{"formula": "an extra Sb atom in amorphous Al2O3", "case": "charge +3, mean over cells' lowest sites", "xc": "r²SCAN", "remark": "this method missed its lab check; a learned potential made the glass", "shortest Sb–X distance (X = any atom) [Å]": 1.99}